DFT results

1. MeSH adsorbed on bare monoclinic ZrO2(-111), coverage 0.75 per nm², reacted: split into CH3S (on Zr) and H (on O), 1 S-H bond opened: r2SCAN+rVV10 (remark: not checked against measurements; other products may be lower) reactive adsorption energy from the gas (negative if exothermic) -1.60 eV
2. SiH2(NHtBu)2 adsorbed on bare Pt(111), coverage 0.60 per nm², reacted: split into SiC8H20N2 (on Pt) and 2 × H (on Pt), 2 Si-H bonds opened: rev-vdW-DF2 (remark: the same calculation in r2SCAN+rVV10 missed its lab check; other products may be lower) reactive adsorption energy from the gas (negative if exothermic) -4.17 eV
3. pyridine adsorbed on chlorinated α-Al2O3(0001), with 5.1 terminal Cl and 5.1 bridging OH per nm², coverage 0.73 per nm², reacted: C5H6N (with H from the surface, unbound): RPBE-D3//r2SCAN+rVV10 (remark: not checked against measurements; other products may be lower) reactive adsorption energy from the gas (negative if exothermic) -1.63 eV
4. acetylacetone (enol) adsorbed on β-Si3N4(10-10) with 4.5 NH2 and 4.5 NH per nm², coverage 0.76 per nm², reacted: split into C5H7O2 (unbound) and H (on N), 1 O-H bond opened: rev-vdW-DF2//r2SCAN+rVV10 (remark: not checked against measurements; other products may be lower) reactive adsorption energy from the gas (negative if exothermic) -0.99 eV
5. Zr(NMe2)4 adsorbed on hydroxylated β-Ga2O3(010), with 5.8 terminal OH and 5.8 bridging OH per nm², coverage 0.73 per nm², reacted: ZrC8H26N4 (with H2 from the surface, on O): RPBE-D3//r2SCAN+rVV10 (remark: not checked against measurements; other products may be lower) reactive adsorption energy from the gas (negative if exothermic) -3.10 eV
6. Hf(NEtMe)4 adsorbed on hydroxylated monoclinic HfO2(-111), with 2.3 terminal OH, 2.3 bridging OH and 2.3 H2O per nm², coverage 0.76 per nm², reacted: HfC12H33N4 (with H from the surface, on Hf and O): rev-vdW-DF2//r2SCAN+rVV10 (remark: not checked against measurements; other products may be lower) reactive adsorption energy from the gas (negative if exothermic) -1.96 eV
7. SiH3(NMe2) adsorbed on bare Si(111), with adatoms and rest atoms (2×2), coverage 0.65 per nm², reacted: split into SiH3 (on Si) and C2H6N (on Si), 1 Si-N bond opened: HSE06-D3//r2SCAN+rVV10 (remark: the same calculation in r2SCAN+rVV10 missed its lab check; other products may be lower) reactive adsorption energy from the gas (negative if exothermic) -2.33 eV
8. bare IrO2(110) with adsorbed ethanol, coverage 0.83 per nm², reacted: split into C2H5O (on Ir) and H (on O), 1 O-H bond opened: r2SCAN+rVV10 (remark: this method missed its lab check; the thin slab distorts; other products may be lower) reactive adsorption energy from the gas (negative if exothermic) -3.06 eV
9. HCOOH adsorbed on bare hexagonal La2O3(0001), coverage 0.83 per nm², reacted: split into CHO2 (on La) and H (on O), 1 O-H bond opened: RPBE-D3//r2SCAN+rVV10 (remark: other products may be lower) reactive adsorption energy from the gas (negative if exothermic) -1.43 eV
10. SiMe4 adsorbed on chlorinated rutile TiO2(110), with 2.6 terminal Cl and 2.6 bridging Cl per nm², coverage 0.87 per nm², reacted: split into SiC2H6 (on Cl and O) and C2H6 (unbound), 2 Si-C bonds opened and 1 C-C bond formed: RPBE-D3//r2SCAN+rVV10 (remark: not checked against measurements; depends on the slab's thickness; other products may be lower) reactive adsorption energy from the gas (negative if exothermic) -1.42 eV
11. AsH3/bixbyite-In2O3(111) (clean surface), coverage 0.56 per nm², reacted: split into AsH2 (on O) and H (on O), 1 As-H bond opened: r2SCAN+rVV10 (remark: not checked against measurements; electrons probably enter the slab's conduction band, so it's sensitive to the cell and method; other products may be lower) reactive adsorption energy from the gas (negative if exothermic) -1.58 eV
12. GaN(10-10) with one OH on each top Ga and one H on each top N, with adsorbed BCl3, coverage 1.01 per nm², reacted: split into BOHCl2 (with OH from the surface, unbound) and Cl (on Ga), 1 B-Cl bond opened: r2SCAN+rVV10 (remark: not checked against measurements; other products may be lower) reactive adsorption energy from the gas (negative if exothermic) -1.93 eV
13. HBr on InP(100) (2×2) with P dimers each bearing a single H, coverage 0.72 per nm², reacted: split into Br (on In) and H (on P), 1 Br-H bond opened: r2SCAN+rVV10 (remark: not checked against measurements; other products may be lower) reactive adsorption energy from the gas (negative if exothermic) -1.29 eV
14. SiH2Cl2 adsorbed on bare InAs(110), coverage 0.64 per nm², reacted: split into SiH2Cl (on As) and Cl (on In), 1 Si-Cl bond opened: r2SCAN+rVV10 (remark: this method missed its lab check; other products may be lower) reactive adsorption energy from the gas (negative if exothermic) -0.74 eV
15. WF6 adsorbed on bare diamond(100), with symmetric dimers (2×1), coverage 0.99 per nm², reacted: split into WF4 (on C) and 2 × F (on C), 2 W-F bonds opened: RPBE-D3//r2SCAN+rVV10 (remark: the same calculation in r2SCAN+rVV10 missed its lab check; other products may be lower) reactive adsorption energy from the gas (negative if exothermic) -1.71 eV
16. GeH4 on unpassivated, bare Cu(100), coverage 0.99 per nm², reacted: split into GeH3 (on Cu) and H (on Cu), 1 Ge-H bond opened: RPBE (remark: the same calculation in r2SCAN+rVV10 missed its lab check) reactive adsorption energy from the gas (negative if exothermic) -0.35 eV
17. MgCp2 adsorbed on fluorinated rutile SnO2(110), with 4.7 terminal F and 4.7 bridging F per nm², coverage 0.78 per nm², reacted: its Mg on 2 F and 1 O, rearranged, and in the adsorbate 6 Mg-C bonds opened and 1 C-C bond formed: r2SCAN+rVV10 (remark: not checked against measurements; electrons probably enter the slab's conduction band, so it's sensitive to the cell and method; depends on the slab's thickness; other products may be lower) reactive adsorption energy from the gas (negative if exothermic) -2.72 eV
18. adsorption structure of SiI4 on unterminated cubic TaN(100), distorted, coverage 0.65 per nm², reacted: split into SiI2 (on Ta) and 2 × I (on Ta), 2 I-Si bonds opened: vdW-DF2 (remark: the same calculation in r2SCAN+rVV10 missed its lab check; the thin slab distorts; the surface is metastable, as it has a lower form; other products may be lower) reactive adsorption energy from the gas (negative if exothermic) -4.65 eV
19. BCl3 adsorbed on hydroxylated tetragonal SrTiO3(001), SrO-ended, with 3.3 OH that bridge two Sr and 3.3 lattice OH per nm², coverage 0.83 per nm², reacted: split into BCl2 (on O and Sr) and Cl (on Sr), 1 B-Cl bond opened: RPBE-D3//r2SCAN+rVV10 (remark: not checked against measurements; the real surface's reconstruction is left out; the surface is metastable, as it has a lower form; other products may be lower) reactive adsorption energy from the gas (negative if exothermic) -3.14 eV
20. SiH2(NHtBu)2 adsorbed on bare Cu2O(111), coverage 0.81 per nm², reacted: split into SiC8H21N2 (on Cu and O) and OH (with O from the surface, unbound), 1 Si-H bond opened: HSE06-D3//r2SCAN+rVV10 (remark: not checked against measurements; other products may be lower) reactive adsorption energy from the gas (negative if exothermic) -3.23 eV
21. HNMe2 adsorbed on AlN(0001), with OH on three in four of the top Al atoms and H2O on the rest, coverage 1.00 per nm², reacted: C2H8N (with H from the surface, unbound): RPBE-D3//r2SCAN+rVV10 (remark: not checked against measurements; the slab has an unscreened polarization field; the surface is metastable, as it has a lower form; other products may be lower) reactive adsorption energy from the gas (negative if exothermic) -1.06 eV
22. Zr(NEtMe)4 adsorbed on Ge(100)-(2×1), with one OH and one H on each dimer, and every OH on the same side of the row, coverage 0.39 per nm², reacted: ZrC12H33N4 (with H from the surface, on O): rev-vdW-DF2//r2SCAN+rVV10 (remark: not checked against measurements; other products may be lower) reactive adsorption energy from the gas (negative if exothermic) -2.39 eV
23. acetylacetone in its enol form on bare Nb(110), coverage 0.81 per nm², reacted: split into C5H7O2 (on Nb) and H (on Nb), 1 O-H bond opened: rev-vdW-DF2 (remark: the same calculation in r2SCAN+rVV10 missed its lab check; other products may be lower) reactive adsorption energy from the gas (negative if exothermic) -4.79 eV
24. O3 adsorbate on As–S-paired GaAs(100)-(2×2), coverage 0.78 per nm², reacted: split into 3 × O (on As and Ga), 2 O-O bonds opened: HSE06-D3//r2SCAN+rVV10 (remark: not checked against measurements; other products may be lower) reactive adsorption energy from the gas (negative if exothermic) -7.35 eV
25. SiHMe3 adsorbed on hydroxylated bixbyite Y2O3(111), with 3.1 bridging OH per nm², coverage 0.52 per nm², reacted: split into SiC3H9 (on O) and H (on Y), 1 Si-H bond opened: RPBE-D3//r2SCAN+rVV10 (remark: not checked against measurements; other products may be lower) reactive adsorption energy from the gas (negative if exothermic) -0.97 eV
26. SiMe3(NMe2) adsorbed on α-quartz SiO2(10-10) with 7.6 vicinal silanols per nm², coverage 0.76 per nm², reacted: SiC5H16N (with H from the surface, unbound): ωB97M-V//r2SCAN+rVV10 (remark: the same calculation in r2SCAN+rVV10 missed its lab check; other products may be lower) reactive adsorption energy from the gas (negative if exothermic) -0.96 eV
27. CO2 on unpassivated, bare Ta(110), coverage 0.81 per nm², reacted: split into CO (on Ta) and O (on Ta), 1 C-O bond opened: rev-vdW-DF2 (remark: the same calculation in r2SCAN+rVV10 missed its lab check; other products may be lower) reactive adsorption energy from the gas (negative if exothermic) -4.77 eV
28. F2 on hydroxylated wurtzite-phase ZnO(0001) carrying 5.6 μ-OH groups per nm², coverage 0.92 per nm², reacted: split into 2 × F (on Zn), 1 F-F bond opened: RPBE-D3//r2SCAN+rVV10 (remark: not checked against measurements; a self-trapped state could be lower; the gap nearly closes, so it's sensitive to the cell and method; the slab has an unscreened polarization field) reactive adsorption energy from the gas (negative if exothermic) -3.83 eV
29. cobalt precursor CCTBA adsorbed on a clean titanium (0001) surface, coverage 0.84 per nm², reacted: 1 of its Co on 3 Ti, 1 of its O on 1 Ti, 5 of its C on 3 Ti, 4 of its O on 3 Ti, 1 of its Co on 2 Ti, rearranged, and in the adsorbate 1 Co-Co bond opened and 1 C-C and 1 Co-C bonds formed: rev-vdW-DF2 (remark: the same calculation in r2SCAN+rVV10 missed its lab check; the program warned about an electronic state; other products may be lower) reactive adsorption energy from the gas (negative if exothermic) -14.83 eV
30. adsorbed HBr on amorphous Ta2O5 at an OH coverage of 4.7 groups per nm², coverage 0.79 per nm², reacted: split into Br (on Ta) and H (on O), 1 Br-H bond opened: HSE06-D3//r2SCAN+rVV10 (remark: not checked against measurements; one small patch, and a learned potential made the glass; the surface is metastable, as it has a lower form; other products may be lower) reactive adsorption energy from the gas (negative if exothermic) -1.52 eV
31. GeH4 on unpassivated, bare Pd(111), coverage 0.95 per nm², reacted: split into GeH (on Pd) and 3 × H (on Pd), 3 Ge-H bonds opened: RPBE (remark: the same calculation in r2SCAN+rVV10 missed its lab check) reactive adsorption energy from the gas (negative if exothermic) -2.70 eV
32. O3 adsorbed on bare RuO2(110), coverage 0.85 per nm², reacted: split into O2 (on Ru) and O (on Ru), 1 O-O bond opened: vdW-DF2 (remark: the same calculation in r2SCAN+rVV10 missed its lab check; other products may be lower) reactive adsorption energy from the gas (negative if exothermic) -3.55 eV